cubic trizinc dinitride, Cd substitutional on Zn (CdZn), 1 out of 24 | DFT-r2SCAN | substitution energy: 1.11 eV
Ba₂Sc₂O₅ [No. 55], Se substitutional on O (SeO) (site 2 of 3), 1 out of 20 | DFT-r2SCAN | substitution energy: 4.13 eV
zinc metagermanate ilmenite, As substitutional on Ge (AsGe), 1 out of 8 | DFT-HSE06 | substitution energy: 3.56 eV
Pt₃NiAl₂ [No. 12], Ir substitutional on Pt (IrPt) (next to 6 Al, 2 Ni and 4 Pt), 1 out of 18 | SOGGA | substitution energy: 0.56 eV
Fe₂RhPd [No. 123], Li substitutional on Pd (LiPd), 1 out of 8 | SevenNet-0 (machine-learned potential) | substitution energy: -0.13 eV
wolframite-type scandium orthotantalate, Se substitutional on Ta (SeTa), 1 out of 4 | DFT (LDA) (remark: doubtful: it includes the strain energy of another functional's geometry) | substitution energy: 9.31 eV
Nb₅Sn [No. 12], Sb substitutional on Sn (SbSn), 1 out of 4 | r2SCAN+SOC (remark: doubtful: it includes the strain energy of another functional's geometry) | substitution energy: -0.23 eV
D03 Fe₃Ga [No. 225], Ge substitutional on Ga (GeGa), 1 out of 8 | DFT-r2SCAN | substitution energy: 0.22 eV